With r²SCAN, we obtain for Ni2Pt6Sn in C2/m an enthalpy of formation of -0.19 eV per atom.

Calculations on CaYRhAg in P4mm, no. 99 with r²SCAN yield an enthalpy of formation of -0.50 eV per atom.